Q: What does DFT-r2SCAN give for a Zn atom (bonded to 5 O at 1.99 to 2.20 Å) in InGaZnO4 (amorphous, quench rate = 270 K/ps) (pristine, quenched model 7) (remark: such values missed their lab check; a learned potential made the glass)?
A: The quadrupole coupling C_Q of ⁶⁷Zn is 22.2 MHz and the field-gradient asymmetry η is 0.51.